{"compound": "Ba2Sr2P2O", "space_group": "I4/mmm", "system": "(100) surface, 12.1 Å film", "method": "r2SCAN", "remark": "doubtful: the gap is so narrow that the bands may be crossed or inverted", "theoretical lowest direct band-gap energy E_dir [eV]": 0.162}